H/Ru(0001) (1 ML, fcc hollow), C atom (in C6H12; bonded to H and 2 C, and to Ru of the surface; C-C 1.49 to 1.53 Å, C-surface Ru 2.17 Å) of reacted 3-hexyne (turned into C6H11 (with H from the slab, on H and Ru)), at a coverage of 0.99/nm² by r2SCAN ΔSCF on r2SCAN+rVV10 geometries (remark: not checked against measurements; other products may be lower) → core-level C 1s binding-energy shift (relative to C bonded to 2 C in gaseous hexyne, after adding the adsorbate-free surface's work function) -1.68 eV, initial-state part of the C 1s shift (relative to C bonded to 2 C in gaseous hexyne, after adding the adsorbate-free surface's work function) 1.58 eV, final-state (screening) part of the C 1s shift (relative to C bonded to 2 C in gaseous hexyne, after adding the adsorbate-free surface's work function) -3.26 eV